1. double perovskite Ba2ZnReO6, Pb substituting for Ba, on 1 of 8 sublattice sites: r2SCAN-L net spin moment of the cell 4 μB, largest spin moment on one atom 0.745 μB